compound  symmetry  case  functional  result
Sb₈Te₉  R-3m, rhombohedral  -  r²SCAN+rVV10  interband ε2 (0.5 eV) 18; interband ε2 (0.75 eV) 25; interband ε2 (1 eV) 34; interband ε2 (1.25 eV) 46; interband ε2 (1.5 eV) 59; interband ε2 (2 eV) 56
Ra₂VS₄  P2₁/m, monoclinic  -  r²SCAN+rVV10  volume 28.5 Å³ per atom
CsSrAcBr₆  P-31c, trigonal  -  r²SCAN+rVV10  mean Bader charge (Cs) 0.87 e; mean Bader charge (Sr) 1.59 e; mean Bader charge (Ac) 2.17 e; mean Bader charge (Br) -0.77 e
Li₅US₅  C2/m, monoclinic  -  HSE06  calculated least direct gap 2.65 eV
CsCaSmCl₆  P-31c, trigonal  -  r²SCAN+rVV10  hole mass (in the ab plane) 6.0 m_e; hole mass (along c) 6.4 m_e
ZnVSi2O6  C2/c  -  r²SCAN+U  largest spin moment within a sphere 2.26 μB
BaSnSeS  P6₃mc, hexagonal  119Sn Mössbauer spectrum  r²SCAN+rVV10  isomer shift against CaSnO3 or SnO2 (Sn) 3.26 mm/s; quadrupole splitting (Sn) 1.53 mm/s; field gradient Vzz (Sn) -18.5 ×10²¹ V/m²; field gradient's asymmetry (Sn) 0.00
La₃Fe₇Ga₂  R-3m, rhombohedral  -  r2SCAN  bulk modulus 83 GPa